Calculated properties

Formula; System; Method; Remark; Result
RuOF4(ads) → RuF4(ads) + O(ads) on Ru(0001) at a C2H5 precoverage of 4.9 nm⁻²; slab area 1.02 × 10⁻¹⁴ cm² per cell; r2SCAN+rVV10//rev-vdW-DF2; "the same calculation in rev-vdW-DF2 missed its lab check on clean surfaces' barriers; the layer has a lower arrangement that the search missed; the saddle has no imaginary mode on a rigid slab; the search may have missed a lower arrangement of the layer; any barrier to entering the layer is left out"; energy of the transition state relative to the gas-phase reactant -5.36 eV
surface reaction CoH(PF3)4(ads) → Co(PF3)4(ads) + H(ads) on Co/Si-terminated CoSi(100) initially covered with 6.4 Cl adatoms per nm²; slab area 1.56 × 10⁻¹⁴ cm² per cell; RPBE//rev-vdW-DF2; -; energy of the transition state relative to the gas-phase reactant 2.52 eV
surface reaction RuCl2(CO)3(a) → RuCl2(CO)2(a) + CO(a) on Al-terminated RuAl(100) with H preadsorbed at 13.0 atoms nm⁻²; slab area 1.07 × 10⁻¹⁴ cm² per cell; r2SCAN+rVV10//rev-vdW-DF2; "the same calculation in rev-vdW-DF2 missed its lab check on clean surfaces' barriers; the barrier may be too high, as the path starts above the reactants' lowest state; the layer rearranges into a higher form than its reference, and a lower one may exist; any barrier to entering the layer is left out"; energy of the transition state relative to the gas-phase reactant -4.46 eV
cleavage of adsorbed Si3H8 to adsorbed SiH3SiHSiH3 plus adsorbed H on Ru/Si-terminated CsCl-type RuSi(110) precovered to 6.2 CO per nm²; slab area 0.97 × 10⁻¹⁴ cm² per cell; rev-vdW-DF2; "this method missed its lab check on clean surfaces' barriers; the barrier may be too high, as the path starts above the reactants' lowest state"; "energy of the transition state relative to the gas-phase reactant -0.36 eV; energy of the transition state less that on the clean surface, both relative to the gas 2.83 eV"
N abstraction from N2O* forming NO* and N* on Ir(111) functionalized with 3.1 acac per nm²; 1.61 nm² cell, acac: acetylacetonate; rev-vdW-DF2; "this method missed its lab check on clean surfaces' barriers; the layer has a lower arrangement that the search missed; the barrier may be far too high, as the path may not begin at the reactant's lowest pose; the search may have missed a lower arrangement of the layer"; energy of the transition state relative to the gas-phase reactant 0.09 eV
the reaction chd* → cyclo[CH2CHCHCHCHCH]* + H* on Mo(110) precovered with 2.7 CH2CHCH2 per nm²; 1.12 nm² cell, chd: 1,3-cyclohexadiene; rev-vdW-DF2; "this method missed its lab check on clean surfaces' barriers; the layer rearranges into a higher form than its reference, and a lower one may exist; any barrier to entering the layer is left out"; energy of the transition state relative to the gas-phase reactant -1.62 eV
the reaction Ni(iPr-amd)2* → Ni(iPr-amd)* + iPr-amd* on Ni/Si-terminated NiSi(111) precovered with 3.9 I per nm²; 1.54 nm² cell, iPr-amd: N,N'-diisopropylacetamidinate; RPBE//rev-vdW-DF2; "the surface itself rearranges; the layer rearranges into a higher form than its reference, and a lower one may exist; close to its periodic image, so may depend on the cell's size; the path may rise further; a lower path may have been missed; getting through the layer probably has a higher barrier; only an estimate, as no saddle converged"; energy of the transition state relative to the gas-phase reactant 3.90 eV
formation of AlCl2* and Cl* from AlCl3* on the Al/Sc-terminated Al3Sc(111) slab at an initial coverage of 10.3 Sc* per nm²; slab area 1.16 × 10⁻¹⁴ cm² per cell; optB88-vdW//rev-vdW-DF2; "the same calculation in rev-vdW-DF2 missed its lab check on clean surfaces' barriers; the surface itself rearranges; the program warned about an electronic state"; "energy of the transition state relative to the gas-phase reactant -4.07 eV; energy of the transition state less that on the clean surface, both relative to the gas -2.32 eV"
the reaction CO* → C* + O* on Al/Co-terminated CoAl(110) precovered with 6.6 AlCl per nm²; 0.91 nm² cell; optB88-vdW//rev-vdW-DF2; "the same calculation in rev-vdW-DF2 missed its lab check on clean surfaces' barriers; any barrier to entering the layer is left out"; energy of the transition state relative to the gas-phase reactant -0.01 eV
the reaction CH3CH(CH3)OH* → CH3CH(CH3)O* + H* on Rh(111) precovered with 3.0 CH2CHCH2 per nm²; 1.01 nm² cell; RPBE//rev-vdW-DF2; any barrier to entering the layer is left out; energy of the transition state relative to the gas-phase reactant 1.58 eV
the reaction Ni(CH2CHCH2)(Cp)* → Ni(CH2CHCH)(Cp)* + H* on Al/Ni-terminated NiAl(110) precovered with 3.0 (Cp) per nm²; 1.64 nm² cell; RPBE//rev-vdW-DF2; the barrier may be too high, as the path starts above the reactants' lowest state; energy of the transition state relative to the gas-phase reactant 2.86 eV
reaction RhCl(CO)2* → RhCl(CO)* + CO* on Si-terminated MnP-type RhSi(011) (axes b < a < c) precovered with 7.6 Cl per nm²; slab area 1.58 × 10⁻¹⁴ cm² per cell; optB88-vdW//rev-vdW-DF2; "the same calculation in rev-vdW-DF2 missed its lab check on clean surfaces' barriers; the layer rearranges into a higher form than its reference, and a lower one may exist; any barrier to entering the layer is left out"; energy of the transition state relative to the gas-phase reactant -1.38 eV
Si3H8* → SiH3SiHSiH3* + H* on Si-terminated C54-TiSi2(111) with 8.8 Br/nm² preadsorbed; slab area 1.36 × 10⁻¹⁴ cm² per cell; r2SCAN+rVV10//rev-vdW-DF2; "the same calculation in rev-vdW-DF2 missed its lab check on clean surfaces' barriers; the layer has a lower arrangement that the search missed; the surface itself rearranges; counts from the reactant's rearranged layer; the top may be too high, as its layer is in a higher form than the reactant's; the search may have missed a lower arrangement of the layer; may include a further rebuilding of the surface; the layer is metastable"; energy of the transition state relative to the gas-phase reactant 1.87 eV
reaction AlH3(N(CH3)3)* → AlH3* + N(CH3)3* on Al-terminated Al3Ti(110) precovered with 10.0 Cl per nm²; slab area 1.4 × 10⁻¹⁴ cm² per cell; optB88-vdW//rev-vdW-DF2; "the same calculation in rev-vdW-DF2 missed its lab check on clean surfaces' barriers; the layer has a lower arrangement that the search missed; the barrier may be too high, as the path starts above the reactants' lowest state; the saddle has no imaginary mode on a rigid slab; the surface itself rearranges; the layer rearranges into a higher form than its reference, and a lower one may exist; may include a further rebuilding of the surface"; "energy of the transition state relative to the gas-phase reactant 0.46 eV; energy of the transition state less that on the clean surface, both relative to the gas 1.31 eV"
the reaction Nb(CH3)3Cl2* → Nb(CH2)(CH3)2Cl2* + H* on Si-terminated NbSi2(10-12) precovered with 6.5 CH3 per nm²; 1.53 nm² cell; optB88-vdW//rev-vdW-DF2; "the same calculation in rev-vdW-DF2 missed its lab check on clean surfaces' barriers; the barrier may be far too high, as the path may not begin at the reactant's lowest pose; the saddle has no imaginary mode on a rigid slab; the surface itself rearranges; the layer rearranges into a higher form than its reference, and a lower one may exist; may include a further rebuilding of the surface"; energy of the transition state relative to the gas-phase reactant 0.47 eV
reaction AlH2(dmap)* → AlH(dmap)* + H* on Al/Cu-terminated θ-CuAl2(101); dmap: 1-dimethylamino-2-propoxide; RPBE//rev-vdW-DF2; the path may not begin at the reactant's pose; energy of the transition state relative to the gas-phase reactant -0.28 eV
MoOCl4(ads) → MoCl4(ads) + O(ads) on MoSi2(112) (tetragonal, Si termination, Mo precoverage 19.4 nm⁻²); slab area 1.24 × 10⁻¹⁴ cm² per cell; rev-vdW-DF2; "this method missed its lab check on clean surfaces' barriers; the barrier may be far too high, as the path may not begin at the reactant's lowest pose"; energy of the transition state relative to the gas-phase reactant -7.10 eV
elementary step Si3H8* ⟶ SiH3SiH2* + SiH3* on TaSi2(10-12) (Si termination) precovered with 7.9 CH3O/nm²; slab area 1.53 × 10⁻¹⁴ cm² per cell; RPBE//rev-vdW-DF2; "the layer has a lower arrangement that the search missed; the surface itself rearranges; counts from the reactant's rearranged layer; the top may be too high, as its layer is in a higher form than the reactant's; the search may have missed a lower arrangement of the layer; may include a further rebuilding of the surface; getting through the layer probably has a higher barrier; only an estimate, as no saddle converged"; energy of the transition state relative to the gas-phase reactant 3.09 eV
SiH3CH3* → SiH2CH3* + H* on NiSi2(111), Si-terminated, 5.2 CH2CHCH2 nm⁻² precoverage; slab area 1.15 × 10⁻¹⁴ cm² per cell; r2SCAN+rVV10//rev-vdW-DF2; "the same calculation in rev-vdW-DF2 missed its lab check on clean surfaces' barriers; the layer has a lower arrangement that the search missed; the surface itself rearranges; the search may have missed a lower arrangement of the layer"; "energy of the transition state relative to the gas-phase reactant 0.86 eV; energy of the transition state less that on the clean surface, both relative to the gas 0.46 eV"
reaction Si2Cl6* → 2 SiCl3* on Si-terminated CoSi2(111) precovered with 3.4 (Cp) per nm²; slab area 1.49 × 10⁻¹⁴ cm² per cell; RPBE//rev-vdW-DF2; "the layer rearranges into a higher form than its reference, and a lower one may exist; the search may have missed a lower arrangement of the layer; the barrier may be too low, as DFT didn't follow the whole path; DFT didn't follow the whole path"; energy of the transition state relative to the gas-phase reactant 5.42 eV
SiI3CH3* → CH3* + SiI3* on the Sc/Si-terminated ScSi(010) surface (lattice parameters c < a < b); -; optB88-vdW//rev-vdW-DF2; "the same calculation in rev-vdW-DF2 missed its lab check; it probably has a faster way to split; only an estimate, as no saddle converged; a reactant or product has no intact minimum"; energy of the transition state relative to the gas-phase reactant -1.23 eV
reaction ZrCp2Cl2* → ZrCp2Cl* + Cl* on Si-terminated ZrSi2(021) (axes c < a < b); -; RPBE//rev-vdW-DF2; DFT didn't follow the whole path; energy of the transition state relative to the gas-phase reactant 1.21 eV
the reaction SiHI3* → SiHI2* + I* on Si-terminated Mo5Si3(110); -; RPBE//rev-vdW-DF2; "it probably has a faster way to split; DFT didn't follow the whole path"; energy of the transition state relative to the gas-phase reactant 0.59 eV